Calculated properties

Compound & Case & Theory & Result \\
\hline
the sixth transition state in the aqueous cleavage of the Si-N bond of Si(NH2)2(OH)-N(SiH3)2 (a cluster model of silicon nitride) by HF & 3 further explicit waters, etchant at 1 mol/L, associative path; at this point: Si-N breaks & ωB97M-V/SMD//B3LYP-D4 & WBI of the Si–N bond to the leaving group 0.16; central Si atomic charge (IAO) 1.82 e; charge of the departing N atom in the intrinsic atomic orbital basis -1.13 e \\
third intermediate in the aqueous cleavage of the Si-N bond of Si(NH2)2F-NHSiH3 (a cluster model of silicon nitride) by water & 6 further explicit waters, in pure water, associative path; at this point: adduct & ωB97M-V/SMD//B3LYP-D4 & WBI of the Si–N bond to the leaving group 0.77; central Si atomic charge (IAO) 1.80 e; charge of the departing N atom in the intrinsic atomic orbital basis -1.18 e; Wiberg bond index (WBI) for the new Si-O bond 0.67 \\
second transition state in the aqueous cleavage of the Si-N bond of Si(NH2)2F-NHSiH3 (a cluster model of silicon nitride) by water & 1 further explicit water, in pure water, associative path; at this point: H transfer & ωB97M-V/SMD//B3LYP-D4 & WBI of the Si–N bond to the leaving group 0.50; central Si atomic charge (IAO) 1.82 e; charge of the departing N atom in the intrinsic atomic orbital basis -1.01 e \\
fourth transition state in the aqueous cleavage of the Si-N bond of SiF2-NH in the ring SiF2NH(SiH2NH)2 (a cluster model of silicon nitride) by water & 3 further explicit waters, in pure water, associative path; at this point: Si-N breaks & ωB97M-V/SMD//B3LYP-D4 & WBI of the Si–N bond to the leaving group 0.21; central Si atomic charge (IAO) 1.94 e; charge of the departing N atom in the intrinsic atomic orbital basis -0.99 e \\
the first intermediate in the aqueous cleavage of the Si-N bond of Si(NH2)3-N(SiH3)2 (a cluster model of silicon nitride) by acid hydrolysis with H3O⁺ & 3 further explicit waters, etchant at 1 mol/L, associative path; at this point: adduct & ωB97M-V/SMD//B3LYP-D4 & WBI of the Si–N bond to the leaving group 0.68; central Si atomic charge (IAO) 1.71 e; charge of the departing N atom in the intrinsic atomic orbital basis -1.34 e; Wiberg bond index (WBI) for the new Si-O bond 0.41 \\
first intermediate in silicon nitride wet etching, modeled as aqueous Si-N hydrolysis of the Si(NH$_{2}$)$_{3}$-NHSiH$_{3}$ cluster with assistance from HF & 3 further explicit waters, etchant at 1 mol/L, associative path; at this point: adduct & ωB97M-V/SMD//B3LYP-D4 & WBI of the Si–N bond to the leaving group 0.73; central Si atomic charge (IAO) 1.72 e; charge of the departing N atom in the intrinsic atomic orbital basis -1.22 e; Wiberg bond index (WBI) for the new Si-O bond 0.32 \\
first transition state in the aqueous cleavage of the Si-N bond of SiF3-N(SiH3)2 (a cluster model of silicon nitride) by water (helped by NH4⁺) & 3 further explicit waters, etchant at 1 mol/L, associative path; at this point: Si-O forms & ωB97M-V/SMD//B3LYP-D4 & WBI of the Si–N bond to the leaving group 0.80; central Si atomic charge (IAO) 2.01 e; charge of the departing N atom in the intrinsic atomic orbital basis -1.35 e; Wiberg bond index (WBI) for the incipient Si–O bond 0.20 \\
first transition state in the aqueous cleavage of the Si-N bond of Si(NH2)2(OH)-NHSiH3 (a cluster model of silicon nitride) by two HF & 3 further explicit waters, etchant at 1 mol/L, its parts already together, associative path; at this point: Si-F forms & ωB97M-V/SMD//B3LYP-D4 & WBI of the Si–N bond to the leaving group 0.82; central Si atomic charge (IAO) 1.82 e; charge of the departing N atom in the intrinsic atomic orbital basis -1.18 e; Wiberg bond index (WBI) for the incipient Si–F bond 0.14 \\
the second transition state in the aqueous cleavage of the Si-N bond of Si(NH2)3-NH2 (a cluster model of silicon nitride) by HF with H3O⁺ & 3 further explicit waters, etchant at 1 mol/L, its parts already together, associative path; at this point: H transfer & ωB97M-V/SMD//B3LYP-D4 & WBI of the Si–N bond to the leaving group 0.51; central Si atomic charge (IAO) 1.74 e; charge of the departing N atom in the intrinsic atomic orbital basis -0.80 e \\
second transition state in the aqueous cleavage of the Si-N bond of SiF-NH at a corner of the cage Si4(NH)6, whose other corners bear H (a cluster model of silicon nitride) by water & 3 further explicit waters, in pure water, associative path; at this point: Si-N breaks & ωB97M-V/SMD//B3LYP-D4 & WBI of the Si–N bond to the leaving group 0.18; central Si atomic charge (IAO) 1.85 e; charge of the departing N atom in the intrinsic atomic orbital basis -0.99 e \\
first intermediate of Si-N bond cleavage by HF in the silicon nitride cluster model Si(NH$_{2}$)F$_{2}$-NH$_{2}$ in water & 3 further explicit waters, etchant at 1 mol/L, associative path; at this point: adduct & ωB97M-V/SMD//B3LYP-D4 & WBI of the Si–N bond to the leaving group 0.89; central Si atomic charge (IAO) 1.93 e; charge of the departing N atom in the intrinsic atomic orbital basis -1.04 e; Wiberg bond index (WBI) for the new Si-O bond 0.46 \\
third intermediate in the aqueous cleavage of the Si-N bond of SiF3-N(SiH3)2 (a cluster model of silicon nitride) by H2PO4⁻ & 3 further explicit waters, etchant at 1 mol/L, associative path; at this point: adduct & ωB97M-V/SMD//B3LYP-D4 & WBI of the Si–N bond to the leaving group 0.62; central Si atomic charge (IAO) 1.89 e; charge of the departing N atom in the intrinsic atomic orbital basis -1.33 e \\
the third intermediate in the aqueous cleavage of the Si-N bond of Si(NHSiH3)2(OH)-NHSiH3 (a cluster model of silicon nitride) by NH2OH (by its O) & 3 further explicit waters, etchant at 1 mol/L, associative path; at this point: adduct & ωB97M-V/SMD//B3LYP-D4 & WBI of the Si–N bond to the leaving group 0.41; central Si atomic charge (IAO) 1.73 e; charge of the departing N atom in the intrinsic atomic orbital basis -0.94 e \\
fourth intermediate in the aqueous cleavage of the Si-N bond of Si(NH2)3-NHSiH3 (a cluster model of silicon nitride) by HF with HCl & 3 further explicit waters, etchant at 1 mol/L, its parts already together, associative path; at this point: adduct & ωB97M-V/SMD//B3LYP-D4 & WBI of the Si–N bond to the leaving group 0.51; central Si atomic charge (IAO) 1.78 e; charge of the departing N atom in the intrinsic atomic orbital basis -0.98 e \\
first intermediate of Si-N bond cleavage by NH$_{3}$ in the silicon nitride cluster model Si(NH$_{2}$)$_{3}$-N(SiH$_{3}$)$_{2}$ in water & 3 further explicit waters, etchant at 1 mol/L, associative path; at this point: adduct & ωB97M-V/SMD//B3LYP-D4 & WBI of the Si–N bond to the leaving group 0.60; central Si atomic charge (IAO) 1.72 e; charge of the departing N atom in the intrinsic atomic orbital basis -1.32 e; Wiberg bond index (WBI) for the new Si-O bond 0.73 \\
second activated complex formed as water breaks the Si–N bond of Si(NHSiH$_{3}$)(OH)$_{2}$-NHSiH$_{3}$ (a cluster mimicking silicon nitride) with the help of H$_{3}$PO$_{4}$ in an aqueous medium & 3 further explicit waters, etchant at 1 mol/L, associative path; at this point: H transfer & ωB97M-V/SMD//B3LYP-D4 & WBI of the Si–N bond to the leaving group 0.41; central Si atomic charge (IAO) 1.79 e; charge of the departing N atom in the intrinsic atomic orbital basis -0.94 e \\
second intermediate in the aqueous cleavage of the Si-N bond of Si(NH2)2F-NHSiH3 (a cluster model of silicon nitride) by HF with H3O⁺ & 3 further explicit waters, etchant at 1 mol/L, its parts already together, associative path; at this point: adduct & ωB97M-V/SMD//B3LYP-D4 & WBI of the Si–N bond to the leaving group 0.68; central Si atomic charge (IAO) 1.86 e; charge of the departing N atom in the intrinsic atomic orbital basis -1.20 e; Wiberg bond index (WBI) for the new Si-O bond 0.43 \\
second transition state in the aqueous cleavage of the Si-N bond of Si(NH2)3-NH2 (a cluster model of silicon nitride) by HO2⁻ (keeping its O-O bond) & 3 further explicit waters, etchant at 1 mol/L, associative path; at this point: H transfer & ωB97M-V/SMD//B3LYP-D4 & WBI of the Si–N bond to the leaving group 0.70; central Si atomic charge (IAO) 1.69 e; charge of the departing N atom in the intrinsic atomic orbital basis -1.00 e \\
intermediate in the aqueous cleavage of the Si-N bond of Si(OH)3-NHSiH3 (a cluster model of silicon nitride) by HF with HCl & 3 further explicit waters, etchant at 1 mol/L, its parts already together, associative path; at this point: adduct & ωB97M-V/SMD//B3LYP-D4 & WBI of the Si–N bond to the leaving group 0.43; central Si atomic charge (IAO) 1.91 e; charge of the departing N atom in the intrinsic atomic orbital basis -0.94 e; Wiberg bond index (WBI) for the new Si-F bond 0.52 \\
third transition structure along the Si–N scission pathway for the aqueous reaction of HF$_{2}$⁻ with silicon nitride modeled as a Si(OH)$_{3}$-NHSiH$_{3}$ cluster & 3 further explicit waters, etchant at 1 mol/L, associative path; at this point: Si-N breaks & ωB97M-V/SMD//B3LYP-D4 & WBI of the Si–N bond to the leaving group 0.09; central Si atomic charge (IAO) 1.97 e; charge of the departing N atom in the intrinsic atomic orbital basis -1.01 e \\
third transition state in the aqueous cleavage of the Si-N bond of Si(NH2)2(OH)-NHSiH3 (a cluster model of silicon nitride) by H3PO4 with H3O⁺ & 3 further explicit waters, etchant at 1 mol/L, its parts already together, associative path; at this point: H transfer & ωB97M-V/SMD//B3LYP-D4 & WBI of the Si–N bond to the leaving group 0.47; central Si atomic charge (IAO) 1.81 e; charge of the departing N atom in the intrinsic atomic orbital basis -0.94 e \\
first transition state in the aqueous cleavage of the Si-N bond of Si(OSiH3)2(NH2)-NHSiH3 (a cluster model of silicon oxynitride) by HF & 3 further explicit waters, etchant at 1 mol/L, associative path; at this point: Si-F forms & ωB97M-V/SMD//B3LYP-D4 & WBI of the Si–N bond to the leaving group 0.83; central Si atomic charge (IAO) 1.87 e; charge of the departing N atom in the intrinsic atomic orbital basis -1.19 e; Wiberg bond index (WBI) for the incipient Si–F bond 0.10 \\
TS1 for cleavage of the Si–N bond of Si(NHSiH$_{3}$)(NH$_{2}$)$_{2}$–NH$_{2}$ (silicon nitride cluster model) by aqueous H$_{3}$PO$_{4}$ & 3 further explicit waters, etchant at 1 mol/L, associative path; at this point: Si-O forms & ωB97M-V/SMD//B3LYP-D4 & WBI of the Si–N bond to the leaving group 0.52; central Si atomic charge (IAO) 1.75 e; charge of the departing N atom in the intrinsic atomic orbital basis -0.78 e; Wiberg bond index (WBI) for the incipient Si–O bond 0.17 \\
first intermediate in silicon nitride wet etching, modeled as aqueous Si-N hydrolysis of the Si(OH)$_{3}$-N(SiH$_{3}$)$_{2}$ cluster with assistance from H$_{3}$PO$_{4}$ & 3 further explicit waters, etchant at 1 mol/L, associative path; at this point: adduct & ωB97M-V/SMD//B3LYP-D4 & WBI of the Si–N bond to the leaving group 0.41; central Si atomic charge (IAO) 1.85 e; charge of the departing N atom in the intrinsic atomic orbital basis -1.09 e \\